First-principles data

| formula | space group | system | theory | mean electron mass [electron masses] |
|---|---|---|---|---|
| YScB2O6 | R-3 | +2% biaxial strain in the (0001) plane | r2SCAN | 1.61 |
| PbTi2SiO8 | P3m1 | at 1 GPa | LDA | 0.74 |